## Al3NbMo4 in No. 123, -1.5% (100) biaxial strain
PBEsol+DMFT results
computed band gap: 0.0 eV